* MnGeCl4 in Fdd2, No. 43: r2SCAN+U formation energy -1.20 eV per atom
* NO2I in P4bm, No. 100: r2SCAN+D4 net magnetic moment 0.00 μB per atom
* TlBa2BiTe4 in Cmmm, No. 65: DFT (r2SCAN) net magnetic moment 0.00 μB per atom
* Ca2Ir9B6 in R-3m, No. 166: DFT (PBE) net magnetic moment 0.00 μB per atom
* SrMn3O4 in Pm-3n, No. 223: r2SCAN+U volume 13.1 Å³ per atom
* PrGa2 in P6/mmm, No. 191: DFT (r2SCAN) density 6.77 g/cm³, energy above competing phases -83 meV/atom, states at Fermi level 0.40 per eV per atom
* M'-lutetium tantalate: r2SCANh formation energy -3.55 eV per atom
* Mn2PbAs2 in I4/mmm, No. 139: DFT (r2SCAN) formation energy -0.26 eV per atom